Simulation summary

According to binary-encounter-Bethe (BEB) theory on G0W0 levels//ωB97X-D3(BJ), gaseous SbHF (name: fluorohydridoantimony) (remark: not checked against measurements) has a total electron-impact ionization cross section at 70 eV of 5.94 Å², a total electron-impact ionization cross section at 100 eV of 5.73 Å², a total electron-impact ionization cross section at 200 eV of 4.54 Å², a total electron-impact ionization cross section at 500 eV of 2.68 Å² and a total electron-impact ionization cross section at 1000 eV of 1.63 Å².
According to HSE06 ΔSCF on r2SCAN+rVV10 geometries, a Si atom (in C3H9Si; bonded to 3 C, and to F of the surface) of reacted SiMe3Cl (split into C3H9Si (on F) and Cl (on Al)) on AlN(0001) with a 3:4 ratio of adsorbed F to top-layer Al (coverage 1.00 per nm²) (remark: not checked against measurements; the slab has an unscreened polarization field; other products may be lower) has a core-level Si 2p3/2 binding-energy shift (relative to Si bonded to 3 C and Cl in gaseous SiMe3Cl) of 0.26 eV.
According to ωB97M-V//r2SCAN+rVV10, the reaction O-H* + O-Ni(acac)* → (O)2Ni* + Hacac (later ligand exchange; following O-H* + Ni(acac)2 → O-Ni(acac)* + Hacac; the grafted Ni is bonded to one O, one OH and one Si of the surface) on amorphous SiO2 with 4.1×10¹⁴ OH/cm² (1.45 nm² cell) (remark: not checked against measurements; a structure isn't fully relaxed; one patch of a glass that a learned potential made) has a reaction energy (to the separated products, at the best site found) of 2.10 eV.
According to PBEsol, antipolar orthorhombic (Pbca) Hf0.5Zr0.5O2 with La on 6.25% of the cation sites and Cl on 3.12% of the anion sites (stress-free, one quasi-random Hf15Zr15La2O62Cl2 cell) (remark: not checked against measurements) has a shortest edge of the pseudocubic cell of 5.070 Å, a middle edge of the pseudocubic cell of 5.124 Å and a longest edge of the pseudocubic cell of 5.296 Å.
According to RPBE + harmonic transition-state theory on rescaled rev-vdW-DF2 geometries and vibrations, inward hopping of Si at the Pt (111) facet (2.1 Si atoms/nm², from its most stable site on the surface to that up to 2.15 Å deep) (remark: not checked against measurements; a lower route may have been missed; the saddle leads to a state with a displaced host atom) has a log10 of the rate constant in s⁻¹ (200 °C) of 5.9, a log10 of the rate constant in s⁻¹ (300 °C) of 7.1 and a log10 of the rate constant in s⁻¹ (400 °C) of 7.9.
At the RPBE level, P diffusion along the fcc Cu Σ3[1-10](111) STGB (remark: the same calculation in r2SCAN missed its lab check) shows an energy of the substitutional P above the most stable state of P there of 0.00 eV, an energy of the pair of substitutional P and a vacancy on Cu sites above the most stable state of P there of 0.78 eV and an energy of the P interstitial or interstitialcy above the most stable state of P there of 1.83 eV.
At the PBEsol with a finer k-mesh on r2SCAN+rVV10 geometries level, a metal-ferroelectric-metal stack of (001)-oriented P4mm KNbO3 and Au(001) electrodes at zero bias (16 cation planes thick, ending in NbO2 below and KO above, fcc Au strained to fit the film, abrupt single-domain model, polarized toward the top interface, reached by spontaneous reversal from the opposite polarity) (remark: the same calculation in HSE06 missed its lab check; sensitive to the k-mesh; a band edge is near the Fermi level in r2SCAN+rVV10, so carriers may spill into the film) shows an electron barrier (interface that the polarization points away from) of 0.18 eV, an electron barrier (interface that the polarization points toward) of 1.34 eV, a hole barrier (interface that the polarization points away from) of 1.38 eV and a hole barrier (interface that the polarization points toward) of 0.22 eV.
According to rev-vdW-DF2//r2SCAN+rVV10, the reaction HF(g) → HF(surface, split or whole) on fluorinated anatase TiO2(101), with 5.2 terminal F and 5.2 bridging F per nm², after adsorbing 6.9 HF per nm² (1.16 nm² cell) (remark: not checked against measurements; a rebuilt layer, which a real surface needn't reach) has a mean reaction energy (from zero up to this coverage) of -0.71 eV and a mean reaction energy (from 5.2 per nm² up to this coverage) of -0.73 eV.